Task: estimate the RPBE result for Ru impurity at the Σ7 (321)[-111] symmetric tilt grain boundary of face-centered cubic Rh (one solute per 0.81 nm² of boundary area) (remark: only its sign in r2SCAN was checked against measurements).
Answer: change in Griffith work of interfacial separation per solute atom (Rice-Wang, negative if embrittling), solute kept at the site where cleavage finds it 0.55 eV

Q: What does r2SCAN meta-GGA give for interstitial H at a Σ5 (310)[001] symmetric tilt grain boundary in C1-structured NiSi₂ (one solute per 0.92 nm² of boundary area) (remark: not checked against measurements; the fracture surfaces are metastable; the cut leaves faces that lie above the crystal's plain ones)?
A: The change in Griffith work of interfacial separation per solute atom (Rice-Wang, negative if embrittling), solute kept at the site where cleavage finds it is -0.85 eV, the Δ(2γ_int), solute left at its as-cleaved site is -0.15 J m⁻² and the energy to move an interstitial solute from bulk NiSi₂ to the free surface, solute as found on cleavage (negative if bound) is -2.11 eV.

Q: What does RPBE give for Ru substituting for Sc at the Al₃Sc(111)/N-terminated WC-type TaN(0001) coincidence interface (one impurity atom per 0.87 nm², near-coincidence match of 1:4 surface cells, in-plane rotation 0°, misfit accommodated by straining TaN -1.6% and -1.6%) (remark: the same calculation in r2SCAN missed its lab check; an idealized interface, with no sites tried inside the TaN; the conductor would break within itself first; the fracture surfaces are metastable)?
A: The Rice-Wang ΔW_sep per solute, solute retained on the cleaved Al₃Sc surface (< 0 embrittling) is -0.57 eV.

Task: estimate the RPBE result for the Ta_W substitutional defect at the (114) symmetric [1-10]-tilt grain boundary in C11b WSi₂ (one solute per 0.82 nm² of boundary area) (remark: not checked against measurements).
Answer: free-surface minus interface segregation energy per solute atom (Rice-Wang, negative = embrittling), with the most stable site on either fracture surface -0.06 eV

Q: What does r2SCAN meta-GGA give for interfacial Zn at coincident Cu(001)/TiN(001) (one impurity atom per 0.83 nm², near-coincidence match of 13:9 surface cells, in-plane rotation 33.7°, misfit accommodated by straining TiN 1.5% and 1.5%) (remark: this method missed its lab check; an idealized interface, with no sites tried inside the TiN)?
A: The free-surface minus interface segregation energy per solute atom (Rice-Wang, negative = embrittling), with the solute on the Cu fracture surface is -0.29 eV and the change in ideal work of separation per area, solute remaining on the Cu surface is -0.06 J m⁻².

Q: What does DFT (PBEsol) give for Pt at the coincidence interface of Cu(111) with Si-terminated 3C-SiC(111) (one solute atom per 0.72 nm², matched at 13:9 surface cells, rotated by 13.9°, SiC strained by -1.4% and -1.4%) (remark: the same calculation in r2SCAN missed its lab check; an idealized interface, with no sites tried inside the SiC; the conductor would break within itself first; includes a transfer of charge that parted faces wouldn't have)?
A: The Rice-Wang ΔW_sep per solute, solute retained on the cleaved SiC surface (< 0 embrittling) is -0.39 eV.

Task: estimate the RPBE result for La at the symmetric Σ7 [-111] tilt grain boundary on the (321) plane in bcc Mo (one solute per 0.93 nm² of boundary area) (remark: only its sign in r2SCAN was checked against measurements).
Answer: change in Griffith work of interfacial separation per solute atom (Rice-Wang, negative if embrittling), solute kept at the site where cleavage finds it -1.77 eV

Task: estimate the r2SCAN meta-GGA result for interstitial F at the coincidence interface of tetragonal MoSi2(110) with O-terminated α-quartz SiO2(0001) (one solute atom per 1.59 nm², matched at 9:7 surface cells, rotated by 19°, SiO2 strained by 4.4% and 4%) (remark: this method missed its lab check; an idealized interface, with no sites tried inside the SiO2; the partner has distorted; on the faces it's nearly two separate defects; the conductor would break within itself first; the fracture surfaces are metastable; the bare oxygen-rich face may have a lower form).
Answer: Rice-Wang ΔW_sep per solute, solute retained on the cleaved MoSi₂ surface (< 0 embrittling) 0.01 eV and change in work of separation per unit area, solute on the MoSi₂ fracture surface 0.00 J m⁻²

Q: What does r2SCAN meta-GGA give for Ru substituted at Al sites of the Al₃Sc(111)/wurtzite AlN(000-1) coincidence interface, N-terminated on the AlN side (one impurity atom per 1.16 nm², near-coincidence match of 4:13 surface cells, in-plane rotation 13.9°, misfit accommodated by straining AlN 3.2% and 3.2%) (remark: this method missed its lab check; an idealized interface, with no sites tried inside the AlN; the conductor would break within itself first; the fracture surfaces are metastable)?
A: The Rice-Wang ΔW_sep per solute, solute retained on the cleaved Al₃Sc surface (< 0 embrittling) is 0.52 eV and the change in work of separation per unit area, solute on the Al₃Sc fracture surface is 0.07 J m⁻².

Q: What does RPBE give for Ni segregant at the Ta-terminated Mo(110)/WC-type TaN(0001) coincidence interface (one impurity atom per 1.05 nm², near-coincidence match of 15:14 surface cells, in-plane rotation 0.4°, misfit accommodated by straining TaN 1.4% and -0.7%) (remark: the same calculation in r2SCAN missed its lab check; an idealized interface, with no sites tried inside the TaN)?
A: The free-surface minus interface segregation energy per solute atom (Rice-Wang, negative = embrittling), with the solute on the Mo fracture surface is -0.36 eV.

Q: What does DFT (PBEsol) give for In at the Σ13 (31-40)[0001] symmetric tilt grain boundary in hcp Ru (one solute atom per 0.83 nm²) (remark: only its sign in r2SCAN was checked against measurements)?
A: The change in Griffith work of interfacial separation per solute atom (Rice-Wang, negative if embrittling), solute kept at the site where cleavage finds it is -1.26 eV.

Task: estimate the RPBE result for H at the coincidence interface of Cu(111) with Mo(110) (one solute atom per 1.11 nm², matched at 10:8 surface cells, rotated by 5.3°, Mo strained by 0.3% and -1.7%) (remark: the same calculation in r2SCAN missed its lab check; an idealized interface, with no sites tried inside the Mo; the conductor would break within itself first).
Answer: free-surface minus interface segregation energy per solute atom (Rice-Wang, negative = embrittling), with the solute on the Cu fracture surface -0.19 eV

Q: What does RPBE give for Ag substituting for Al at the Σ5 (310)[001] symmetric tilt grain boundary in θ-CuAl₂ (one solute per 0.91 nm² of boundary area) (remark: not checked against measurements)?
A: The free-surface minus interface segregation energy per solute atom (Rice-Wang, negative = embrittling), with the most stable site on either fracture surface is -0.10 eV.

Task: estimate the r2SCAN meta-GGA result for Sn solute atom in the [001]-tilt Σ5 (310) symmetric grain boundary of bcc W (one solute per 0.79 nm² of boundary area) (remark: only its sign was checked against measurements).
Answer: free-surface minus interface segregation energy per solute atom (Rice-Wang, negative = embrittling), with the most stable site on either fracture surface -2.99 eV and change in ideal work of separation per area, solute in its most stable free-surface site on either side -0.60 J m⁻²

Task: estimate the DFT (PBEsol) result for Si substituting for Ti at the Σ3 (112)[1-10] symmetric tilt grain boundary in rock-salt TiN (one solute atom per 0.88 nm²) (remark: not checked against measurements).
Answer: free-surface minus interface segregation energy per solute atom (Rice-Wang, negative = embrittling), with the most stable site on either fracture surface -1.08 eV

Task: estimate the RPBE result for Al at the coincidence interface of Cu(111) with O-terminated α-Al2O3(0001) (one solute atom per 0.72 nm², matched at 13:4 surface cells, rotated by 13.9°, Al2O3 strained by -4.2% and -4.2%) (remark: the same calculation in r2SCAN missed its lab check; an idealized interface, with no sites tried inside the Al2O3; a lower, rearranged form isn't counted; the host has moments that may be an artifact; the fracture surfaces are metastable; the conductor would break within itself first; the bare oxygen-rich face may have a lower form).
Answer: free-surface minus interface segregation energy per solute atom (Rice-Wang, negative = embrittling), with the solute on the Cu fracture surface 4.09 eV